| Formula | Symmetry | Case | measured | Method | Remark | Result |
|---|---|---|---|---|---|---|
| Zn4SSe2Te | I-42m | - | - | DFT (PBEsol) | - | ρ 5.268 g/cc; mean nearest-neighbour (NN) spacing 2.397 Å; cell length a 5.678 Å; unit-cell parameter c 11.32 Å; mean bond length between the Zn site and its 4 nearest neighbours 2.460 Å |
| KNaSr2Cl6 | R3 | +1.5% [11-20] uniaxial strain | - | DFT (PBEsol) | doubtful | hole effective mass (harmonic mean over directions) 1.502 m_e |
| ordered Mg0.2Zn0.8Se | I4/mmm | - | - | DFT (PBEsol) | - | cell volume per atom 18.7 Å3/atom |
| Sc3CoAg2 | Cmmm | +1.2% biaxial strain in the (001) plane | - | DFT (PBEsol) | - | N(E) within ~0.4 eV of EF 0.787 states/eV per atom; strain energy per atom 1.749 meV/atom; average in-plane normal stress (+ tensile, − compressive) 1.481 GPa |
| Sc4ZrO | C2/c | ε = +4.5% along [100], all other strain components zero | - | SevenNet-0 (machine-learned potential) | - | strain energy per atom 8.242 meV/atom; uniaxial stress σ (positive in tension) 2.082 GPa |
| In2Al5P4As3 | R3m | - | - | MGGAC | - | electron effective mass m* 0.35 m_e |
| Hf2MoCo6Al3 | P4/mmm | (001)-plane biaxial strain: +1.2% | - | DFT (PBEsol) | - | N(E) within ~0.4 eV of EF 0.670 states/eV per atom; near-EF spin polarization 4.75 %; largest on-site spin moment 1.214 μ_B; strain energy per atom 2.922 meV/atom; average in-plane normal stress (+ tensile, − compressive) 3.094 GPa |
| Zr4S2Se5Te | P3m1 | -1.5% biaxial strain in the (0001) plane | - | LDA+SOC | - | N(E) within ~0.4 eV of EF 0.215 states/eV per atom |
| NbCr3C4 | Pm-3m | - | - | DFT-LDA | - | N(E) within ~0.2 eV of EF 0.953 states/eV per atom; near-EF spin polarization 22.41 %; largest on-site spin moment 0.282 μ_B |
| ZrTiGe2O8 | I-4 | - | - | DFT (PBEsol) | doubtful | electron effective mass m* 6.33 m_e |
| TaW4MoAs6 | P3m1 | +1.6% [0001] uniaxial strain | - | SevenNet-0 (machine-learned potential) | - | cell volume per atom 18.0 Å3/atom |
| Ir4P4Se3S | R3 | - | - | DFT (r2SCAN) | - | hole effective mass (harmonic mean over directions) 0.502 m_e |
| Zr4SnS10 | C2/m | - | - | r²SCAN+D3(BJ) | - | electron effective mass m* 0.65 m_e |
| Bi3Sb2Se | Immm | - | - | SG4 | - | N(E) within ~0.2 eV of EF 0.452 states/eV per atom |
| TiO2 | P42/mnm | on the lattice of SnO2 | unstrained TiO2 (P42/mnm): Poisson's ratio = 0.28 (296 K, purity 99.6%, sample density 4.01 g/cm3); unstrained TiO2 (rutile, P42/mnm): C44 = 123.9 GPa (single crystal), longitudinal speed of sound = 9.21 km/s, transverse speed of sound = 5.4 km/s (single crystal), Debye temperature = 760 K | MACE-MPA-0 (machine-learned potential) | - | c44 66.51 GPa; νH 0.200; polycrystalline longitudinal sound velocity 6.955 km/s; polycrystalline shear wave velocity 4.259 km/s; θD^el 602.6 K |
| CsMg2Hg2As3 | Pmmm | - | - | SevenNet-l3i5 (machine-learned potential) | - | modulus of rigidity (Hill average) 11.01 GPa; E_Hill 28.55 GPa; νH 0.297; polycrystalline longitudinal sound velocity 2.532 km/s; polycrystalline shear wave velocity 1.361 km/s; θD^el 148.6 K |